Simulation summary

amorphous Si:H at 10 at.% H concentration (cell composition H<sub>12</sub>Si<sub>108</sub>), one H2O molecule, at one cell's bottleneck, in a ring of 10 Si atoms, centred 1.96 Å from the nearest atom of the undisturbed glass, closest contact O to Si 1.94 Å, at the transition state / r2SCAN+rVV10 (remark: a learned potential made the glass; bonds of the glass change; for the intact gas, which may also react with the glass; the gas is partly an ion, which semilocal DFT favours; a lower path may be missing) / harmonic vibrational frequency of the guest's 7th highest mode with the glass atoms frozen: 350 cm⁻¹ / harmonic vibrational frequency of the guest's 8th highest mode with the glass atoms frozen: 300 cm⁻¹
non-crystalline Si<sub>2</sub>N<sub>2</sub>O, one He atom, most stable site in a single supercell, center 2.76 Å from the nearest unperturbed host atom, shortest guest–host distance d(He–N) = 2.78 Å, static / r2SCAN+rVV10 (remark: a learned potential made the glass) / highest harmonic frequency from the guest-only partial Hessian: 240 cm⁻¹ / rigid-host harmonic frequency ω of guest mode 2 (in descending order of frequency): 160 cm⁻¹ / ω<sub>harm</sub> of the guest (3rd highest mode, fixed host): 70 cm⁻¹
BPSG with an atomic ratio B:P:Si = 3:2:14 (modeled as Si<sub>28</sub>B<sub>6</sub>P<sub>4</sub>O<sub>75</sub>), one H2O molecule, most stable site in a single supercell, center 2.32 Å from the nearest unperturbed host atom, shortest guest–host distance d(H–O) = 1.54 Å, static / r2SCAN+rVV10 (remark: the glass is a bond-switching model) / highest harmonic frequency from the guest-only partial Hessian: 3440 cm⁻¹ / rigid-host harmonic frequency ω of guest mode 2 (in descending order of frequency): 3000 cm⁻¹ / ω<sub>harm</sub> of the guest (3rd highest mode, fixed host): 1660 cm⁻¹ / harmonic vibrational frequency of the guest's 4th highest mode with the glass atoms frozen: 930 cm⁻¹ / harmonic vibrational frequency of the guest's 5th highest mode with the glass atoms frozen: 810 cm⁻¹ / harmonic vibrational frequency of the guest's 6th highest mode with the glass atoms frozen: 660 cm⁻¹
organosilicate glass (SiCOH) with 25% of the bridging O atoms replaced by CH<sub>2</sub> (Si<sub>32</sub>C<sub>16</sub>O<sub>48</sub>H<sub>32</sub> supercell), one Kr atom, most stable site in a single supercell, center 3.37 Å from the nearest unperturbed host atom, shortest guest–host distance d(Kr–H) = 3.39 Å, static / r2SCAN+rVV10 (remark: the glass is a bond-switching model) / highest harmonic frequency from the guest-only partial Hessian: 30 cm⁻¹ / rigid-host harmonic frequency ω of guest mode 2 (in descending order of frequency): 10 cm⁻¹
low-density non-crystalline SiO<sub>2</sub>, one triplet O2 molecule, energetically preferred site in one glass model, centered 3.15 Å from the nearest atom of the unperturbed network, closest approach O–O at 3.11 Å, guest at rest / r2SCAN+rVV10 (remark: the glass is a bond-switching model; the search can miss sites where the gas takes an electron or reacts) / highest harmonic frequency from the guest-only partial Hessian: 1640 cm⁻¹ / rigid-host harmonic frequency ω of guest mode 2 (in descending order of frequency): 80 cm⁻¹ / ω<sub>harm</sub> of the guest (3rd highest mode, fixed host): 60 cm⁻¹ / harmonic vibrational frequency of the guest's 4th highest mode with the glass atoms frozen: 60 cm⁻¹ / harmonic vibrational frequency of the guest's 5th highest mode with the glass atoms frozen: 40 cm⁻¹ / harmonic vibrational frequency of the guest's 6th highest mode with the glass atoms frozen: 40 cm⁻¹
a-SiCN:H with 39 at.% H (modeled as Si<sub>36</sub>N<sub>22</sub>C<sub>28</sub>H<sub>54</sub>), one NH3 molecule, in one cell's bottleneck (nearest atom of the empty glass 1.88 Å from its center), at the TS, where the tightest contact is H···H at 1.65 Å / r2SCAN+rVV10 (remark: the glass is a bond-switching model; a lower path may be missing) / highest harmonic frequency from the guest-only partial Hessian: 3600 cm⁻¹ / rigid-host harmonic frequency ω of guest mode 2 (in descending order of frequency): 3560 cm⁻¹ / ω<sub>harm</sub> of the guest (3rd highest mode, fixed host): 3390 cm⁻¹ / harmonic vibrational frequency of the guest's 4th highest mode with the glass atoms frozen: 1640 cm⁻¹ / harmonic vibrational frequency of the guest's 5th highest mode with the glass atoms frozen: 1630 cm⁻¹ / harmonic vibrational frequency of the guest's 6th highest mode with the glass atoms frozen: 1040 cm⁻¹
amorphous Si<sub>36</sub>F<sub>8</sub>O<sub>68</sub> representing fluorosilicate glass (SiOF) with 7 at.% F, one triplet O2 molecule, most stable site in a single supercell, center 3.2 Å from the nearest unperturbed host atom, shortest guest–host distance d(O–F) = 3.14 Å, static / r2SCAN+rVV10 (remark: the glass is a bond-switching model; the search can miss sites where the gas takes an electron or reacts) / highest harmonic frequency from the guest-only partial Hessian: 1630 cm⁻¹ / rigid-host harmonic frequency ω of guest mode 2 (in descending order of frequency): 80 cm⁻¹ / ω<sub>harm</sub> of the guest (3rd highest mode, fixed host): 50 cm⁻¹ / harmonic vibrational frequency of the guest's 4th highest mode with the glass atoms frozen: 50 cm⁻¹
amorphous C<sub>96</sub>H<sub>54</sub> (a-C:H, [H] = 36 at.%), one CH4 molecule, in one cell's bottleneck (nearest atom of the empty glass 1.8 Å from its center), at the TS, where the tightest contact is H···H at 1.66 Å / r2SCAN+rVV10 (remark: the glass is a bond-switching model; a lower path may be missing) / highest harmonic frequency from the guest-only partial Hessian: 3270 cm⁻¹ / rigid-host harmonic frequency ω of guest mode 2 (in descending order of frequency): 3250 cm⁻¹ / ω<sub>harm</sub> of the guest (3rd highest mode, fixed host): 3200 cm⁻¹ / harmonic vibrational frequency of the guest's 4th highest mode with the glass atoms frozen: 3080 cm⁻¹ / harmonic vibrational frequency of the guest's 5th highest mode with the glass atoms frozen: 1590 cm⁻¹ / harmonic vibrational frequency of the guest's 6th highest mode with the glass atoms frozen: 1570 cm⁻¹
hydrogenated amorphous silicon nitride (SiN:H) with 20% H (modelled as Si44N62H26), one NH3 molecule, at one cell's lowest site, centred 0.93 Å from the nearest atom of the undisturbed glass, closest contact N to H 1.89 Å, at rest / r2SCAN+rVV10 (remark: the glass is a bond-switching model; for the intact gas, which may also react with the glass; counted from a lower form of the glass) / harmonic vibrational frequency of the guest's 7th highest mode with the glass atoms frozen: 470 cm⁻¹ / harmonic vibrational frequency of the guest's 8th highest mode with the glass atoms frozen: 410 cm⁻¹ / harmonic vibrational frequency of the guest's 9th highest mode with the glass atoms frozen: 260 cm⁻¹ / harmonic vibrational frequency of the guest's 10th highest mode with the glass atoms frozen: 230 cm⁻¹ / harmonic vibrational frequency of the guest's 11th highest mode with the glass atoms frozen: 180 cm⁻¹ / harmonic vibrational frequency of the guest's 12th highest mode with the glass atoms frozen: 110 cm⁻¹
non-crystalline Al<sub>2</sub>SiO<sub>5</sub>, one N2 molecule, saddle point at the diffusion bottleneck in one simulation cell, ring of 3 Al + 3 Si + 6 O, center 1.59 Å from the nearest unperturbed host atom, closest contact d(N–O) = 2.37 Å / r2SCAN+rVV10 (remark: a learned potential made the glass; bonds of the glass change) / highest harmonic frequency from the guest-only partial Hessian: 2430 cm⁻¹ / rigid-host harmonic frequency ω of guest mode 2 (in descending order of frequency): 370 cm⁻¹ / ω<sub>harm</sub> of the guest (3rd highest mode, fixed host): 320 cm⁻¹ / harmonic vibrational frequency of the guest's 4th highest mode with the glass atoms frozen: 290 cm⁻¹ / harmonic vibrational frequency of the guest's 5th highest mode with the glass atoms frozen: 270 cm⁻¹
porous organosilicate glass (SiCOH) with two methyl groups to three Si (modelled as Si27C18O45H54), one CH4 molecule, at one cell's lowest site, centred 2.91 Å from the nearest atom of the undisturbed glass, closest contact H to H 2.51 Å, at rest / r2SCAN+rVV10 (remark: the glass is a bond-switching model) / highest harmonic frequency from the guest-only partial Hessian: 3130 cm⁻¹ / rigid-host harmonic frequency ω of guest mode 2 (in descending order of frequency): 3130 cm⁻¹ / ω<sub>harm</sub> of the guest (3rd highest mode, fixed host): 3130 cm⁻¹ / harmonic vibrational frequency of the guest's 4th highest mode with the glass atoms frozen: 3010 cm⁻¹ / harmonic vibrational frequency of the guest's 5th highest mode with the glass atoms frozen: 1550 cm⁻¹ / harmonic vibrational frequency of the guest's 6th highest mode with the glass atoms frozen: 1540 cm⁻¹
phosphorus-doped oxide (PSG) with 1 P per 8 Si (Si<sub>32</sub>P<sub>4</sub>O<sub>74</sub> cell), one Ne atom, most stable site in a single supercell, center 2.96 Å from the nearest unperturbed host atom, shortest guest–host distance d(Ne–O) = 2.97 Å, static / r2SCAN+rVV10 (remark: the glass is a bond-switching model) / highest harmonic frequency from the guest-only partial Hessian: 90 cm⁻¹ / rigid-host harmonic frequency ω of guest mode 2 (in descending order of frequency): 70 cm⁻¹ / ω<sub>harm</sub> of the guest (3rd highest mode, fixed host): 50 cm⁻¹
non-crystalline GeS<sub>2</sub>, one Ar atom, most stable site in a single supercell, center 3.25 Å from the nearest unperturbed host atom, shortest guest–host distance d(Ar–Ge) = 3.40 Å, static / r2SCAN+rVV10 (remark: a learned potential made the glass) / highest harmonic frequency from the guest-only partial Hessian: 90 cm⁻¹ / rigid-host harmonic frequency ω of guest mode 2 (in descending order of frequency): 70 cm⁻¹ / ω<sub>harm</sub> of the guest (3rd highest mode, fixed host): 50 cm⁻¹
amorphous Si<sub>36</sub>O<sub>75</sub>H<sub>6</sub> cell representing SiO<sub>2</sub> with one OH per six silicon atoms, one CH4 molecule, single-cell bottleneck in a ring containing 7 silicon and 7 oxygen atoms, center-to-nearest-atom distance 2.1 Å in the pristine glass, closest approach 2.04 Å between H and O, evaluated at the transition state / r2SCAN+rVV10 (remark: the glass is a bond-switching model; counted from a lower form of the glass; a lower path may be missing) / highest harmonic frequency from the guest-only partial Hessian: 3400 cm⁻¹ / rigid-host harmonic frequency ω of guest mode 2 (in descending order of frequency): 3200 cm⁻¹ / ω<sub>harm</sub> of the guest (3rd highest mode, fixed host): 3180 cm⁻¹ / harmonic vibrational frequency of the guest's 4th highest mode with the glass atoms frozen: 3070 cm⁻¹ / harmonic vibrational frequency of the guest's 5th highest mode with the glass atoms frozen: 1580 cm⁻¹ / harmonic vibrational frequency of the guest's 6th highest mode with the glass atoms frozen: 1570 cm⁻¹
non-crystalline Y<sub>2</sub>O<sub>3</sub>, one H2O molecule, most stable site in a single supercell, center 2.11 Å from the nearest unperturbed host atom, shortest guest–host distance d(H–O) = 1.58 Å, static / r2SCAN+rVV10 (remark: a learned potential made the glass; bonds of the glass change; for the intact gas, which may also react with the glass) / highest harmonic frequency from the guest-only partial Hessian: 2890 cm⁻¹ / rigid-host harmonic frequency ω of guest mode 2 (in descending order of frequency): 2870 cm⁻¹ / ω<sub>harm</sub> of the guest (3rd highest mode, fixed host): 1510 cm⁻¹ / harmonic vibrational frequency of the guest's 4th highest mode with the glass atoms frozen: 1030 cm⁻¹ / harmonic vibrational frequency of the guest's 5th highest mode with the glass atoms frozen: 890 cm⁻¹ / harmonic vibrational frequency of the guest's 6th highest mode with the glass atoms frozen: 820 cm⁻¹
Si<sub>40</sub>O<sub>40</sub>N<sub>18</sub>C<sub>10</sub>H<sub>14</sub> model of amorphous SiOCN with 11 at.% hydrogen, one CO2 molecule, most stable site in a single supercell, center 2.66 Å from the nearest unperturbed host atom, shortest guest–host distance d(O–H) = 2.09 Å, static / r2SCAN+rVV10 (remark: the glass is a bond-switching model; for the intact gas, which may also react with the glass) / harmonic vibrational frequency of the guest's 7th highest mode with the glass atoms frozen: 100 cm⁻¹ / harmonic vibrational frequency of the guest's 8th highest mode with the glass atoms frozen: 60 cm⁻¹ / harmonic vibrational frequency of the guest's 9th highest mode with the glass atoms frozen: 40 cm⁻¹
non-crystalline Zr<sub>2</sub>Al<sub>2</sub>O<sub>7</sub>, one He atom, at one cell's bottleneck, in a ring of 2 Al, 2 Zr and 4 O atoms, centred 1.59 Å from the nearest atom of the undisturbed glass, closest contact He to Al 1.74 Å, at the transition state / r2SCAN+rVV10 (remark: a learned potential made the glass; bonds of the glass change) / highest harmonic frequency from the guest-only partial Hessian: 860 cm⁻¹ / rigid-host harmonic frequency ω of guest mode 2 (in descending order of frequency): 610 cm⁻¹
amorphous SiBCN with 8% H (modelled as Si28B24N54C8H10), one N2 molecule, at one cell's lowest site, centred 3.14 Å from the nearest atom of the undisturbed glass, closest contact N to H 2.78 Å, at rest / r2SCAN+rVV10 (remark: the glass is a bond-switching model; for the intact gas, which may also react with the glass) / highest harmonic frequency from the guest-only partial Hessian: 2490 cm⁻¹ / rigid-host harmonic frequency ω of guest mode 2 (in descending order of frequency): 120 cm⁻¹ / ω<sub>harm</sub> of the guest (3rd highest mode, fixed host): 100 cm⁻¹ / harmonic vibrational frequency of the guest's 4th highest mode with the glass atoms frozen: 100 cm⁻¹ / harmonic vibrational frequency of the guest's 5th highest mode with the glass atoms frozen: 50 cm⁻¹ / harmonic vibrational frequency of the guest's 6th highest mode with the glass atoms frozen: 30 cm⁻¹
methylated silica glass (SiCOH) with three Si atoms per methyl group (simulation cell Si<sub>30</sub>C<sub>10</sub>O<sub>55</sub>H<sub>30</sub>), one HCl molecule, most stable site in a single supercell, center 2.85 Å from the nearest unperturbed host atom, shortest guest–host distance d(H–O) = 1.98 Å, static / r2SCAN+rVV10 (remark: the glass is a bond-switching model) / highest harmonic frequency from the guest-only partial Hessian: 2740 cm⁻¹ / rigid-host harmonic frequency ω of guest mode 2 (in descending order of frequency): 430 cm⁻¹ / ω<sub>harm</sub> of the guest (3rd highest mode, fixed host): 330 cm⁻¹ / harmonic vibrational frequency of the guest's 4th highest mode with the glass atoms frozen: 90 cm⁻¹ / harmonic vibrational frequency of the guest's 5th highest mode with the glass atoms frozen: 40 cm⁻¹
amorphous silicon oxycarbide with 9% C and no H (modelled as Si42C10O64), one HCl molecule, at one cell's bottleneck, in a ring of 9 Si and 9 O atoms, centred 2.43 Å from the nearest atom of the undisturbed glass, closest contact H to O 2.16 Å, at the transition state / r2SCAN+rVV10 (remark: the glass is a bond-switching model; for the intact gas, which may also react with the glass; the top is approximate, as no saddle converged) / highest harmonic frequency from the guest-only partial Hessian: 2920 cm⁻¹ / rigid-host harmonic frequency ω of guest mode 2 (in descending order of frequency): 510 cm⁻¹ / ω<sub>harm</sub> of the guest (3rd highest mode, fixed host): 280 cm⁻¹ / harmonic vibrational frequency of the guest's 4th highest mode with the glass atoms frozen: 210 cm⁻¹ / harmonic vibrational frequency of the guest's 5th highest mode with the glass atoms frozen: 170 cm⁻¹
non-crystalline ZrO<sub>2</sub>, one H2 molecule, single-cell bottleneck in a ring containing 4 zirconium and 4 oxygen atoms, center-to-nearest-atom distance 1.66 Å in the pristine glass, closest approach 1.57 Å between H and O, evaluated at the transition state / r2SCAN+rVV10 (remark: a learned potential made the glass; for the intact gas, which may also react with the glass) / highest harmonic frequency from the guest-only partial Hessian: 3870 cm⁻¹ / rigid-host harmonic frequency ω of guest mode 2 (in descending order of frequency): 1410 cm⁻¹ / ω<sub>harm</sub> of the guest (3rd highest mode, fixed host): 980 cm⁻¹ / harmonic vibrational frequency of the guest's 4th highest mode with the glass atoms frozen: 860 cm⁻¹ / harmonic vibrational frequency of the guest's 5th highest mode with the glass atoms frozen: 510 cm⁻¹
non-crystalline Si<sub>4</sub>O<sub>5</sub>N<sub>2</sub>, one CO2 molecule, most stable site in a single supercell, center 2.72 Å from the nearest unperturbed host atom, shortest guest–host distance d(C–O) = 2.74 Å, static / r2SCAN+rVV10 (remark: a learned potential made the glass; for the intact gas, which may also react with the glass) / highest harmonic frequency from the guest-only partial Hessian: 2400 cm⁻¹ / rigid-host harmonic frequency ω of guest mode 2 (in descending order of frequency): 1350 cm⁻¹ / ω<sub>harm</sub> of the guest (3rd highest mode, fixed host): 630 cm⁻¹ / harmonic vibrational frequency of the guest's 4th highest mode with the glass atoms frozen: 630 cm⁻¹ / harmonic vibrational frequency of the guest's 5th highest mode with the glass atoms frozen: 150 cm⁻¹ / harmonic vibrational frequency of the guest's 6th highest mode with the glass atoms frozen: 130 cm⁻¹
a-SiC:H with 42 at.% H (modeled as Si<sub>40</sub>C<sub>44</sub>H<sub>60</sub>), one CO molecule, most stable site in a single supercell, center 2.3 Å from the nearest unperturbed host atom, shortest guest–host distance d(C–H) = 2.46 Å, static / r2SCAN+rVV10 (remark: the glass is a bond-switching model; for the intact gas, which may also react with the glass) / highest harmonic frequency from the guest-only partial Hessian: 2140 cm⁻¹ / rigid-host harmonic frequency ω of guest mode 2 (in descending order of frequency): 210 cm⁻¹ / ω<sub>harm</sub> of the guest (3rd highest mode, fixed host): 170 cm⁻¹ / harmonic vibrational frequency of the guest's 4th highest mode with the glass atoms frozen: 120 cm⁻¹ / harmonic vibrational frequency of the guest's 5th highest mode with the glass atoms frozen: 100 cm⁻¹ / harmonic vibrational frequency of the guest's 6th highest mode with the glass atoms frozen: 70 cm⁻¹
silicon-rich hydrogenated amorphous silicon nitride (SiN:H) with 13% H (modelled as Si52N56H16), one H2O molecule, at one cell's lowest site, centred 2.32 Å from the nearest atom of the undisturbed glass, closest contact H to N 1.83 Å, at rest / r2SCAN+rVV10 (remark: the glass is a bond-switching model; for the intact gas, which may also react with the glass) / highest harmonic frequency from the guest-only partial Hessian: 3720 cm⁻¹ / rigid-host harmonic frequency ω of guest mode 2 (in descending order of frequency): 3160 cm⁻¹ / ω<sub>harm</sub> of the guest (3rd highest mode, fixed host): 1590 cm⁻¹ / harmonic vibrational frequency of the guest's 4th highest mode with the glass atoms frozen: 940 cm⁻¹ / harmonic vibrational frequency of the guest's 5th highest mode with the glass atoms frozen: 700 cm⁻¹ / harmonic vibrational frequency of the guest's 6th highest mode with the glass atoms frozen: 450 cm⁻¹